DFT results

## LiAuIn$_{2}$Te$_{4}$ (I-4, tetragonal)
r2SCAN results
ρ$_{calc}$: 5.89 g/cm^3
formation energy ΔE$_{cp}$ relative to the most competing phases: 25 meV per atom
cohesive energy: 2.89 eV/atom